Mo_3 cluster on monolayer WSe₂, unreacted with the surface; r2SCAN+rVV10 (remark: this method missed its lab check; the flat form isn't level); energy of the heaped or upright form less the flat-lying form -0.16 eV